HSE06 predicts that a (110)-oriented Cs2AgIrCl6 surface (Fm-3m, cubic) (10.7 Å film) has a surface energy of 0.21 J/m^2.